Computed values

Calculations on NbMo<sub>2</sub> intermetallic (Fmmm, #69) with DFT (r2SCAN) (remark: +3.76 eV and +2.97 eV on other faces) yield an E<sub>ads</sub>(C) − E<sub>ads</sub>(O) (r2SCAN) of 3.45 eV.